DFT (PBEsol) predicts that the (001) surface of monoclinic Mg5In2Sn2 (C2/m) (film 6.2 angstroms in thickness) has a work function of 3.9 eV.
HSE06 hybrid DFT predicts that Ge substituting for Al in TaIrCoAl (R3m) (1 in 8) (remark: doubtful) has a net spin moment of the cell of 0.250 μB and a largest spin moment on one atom of 1.825 μB.
r2SCAN meta-GGA gives a neutral Rh vacancy (8-fold site) in Y3ZrRh4 (P4/mmm) (32-atom cell) a mean outward shift of the defect site's first shell of neighbours of -0.005 Å and a largest shift of a host atom of 0.077 Å.
r2SCAN+SOC gives monoclinic TiNb2WC2 (Pm) a density of states within about 0.4 eV of the Fermi level of 0.446 states/eV per atom.
r2SCAN meta-GGA gives monoclinic Cd5SSe2Te2 (Cm) a formation energy of -0.7 eV/atom.
rev-vdW-DF2 gives substitutional calcium on the sodium site in monoclinic NaH2I (P21/m) (x_Ca = 25%) a calculated widest gap near the Fermi level of 3.382 eV and a calculated gap between filled and empty levels of 0.000 eV.
HISS gives the (110) surface of tetragonal Sc5RhPd4 (P4/mmm) (film 9.2 angstroms in thickness) a work function of 3.7 eV.
DD-RSH-CAM gives orthorhombic RbKAgP (Amm2) a calculated widest gap near the Fermi level of 2.224 eV and a calculated gap between filled and empty levels of 2.224 eV.
r2SCAN+rVV10 gives CaZrAsPO8 (Cm) a volume of 13 Å³/atom.
DFT (PBEsol) gives the (11-20) surface of BaNiF6 (R-3m) (3.7 Å film) a surface energy of 0.3 J/m2.
SCAN gives cubic Fe6NiPtN2 (Fm-3m) (remark: doubtful: it includes the strain energy of another functional's geometry) an energy of mixing from Fe3PtN and Fe3NiN in the Pm-3m structure of 1.614 meV/atom.
r2SCAN meta-GGA predicts that the (100) surface of tetragonal WNi3 (I4/mmm) (film 3.5 angstroms in thickness) has a density of states within about 0.2 eV of the Fermi level of 1.220 states/eV per atom.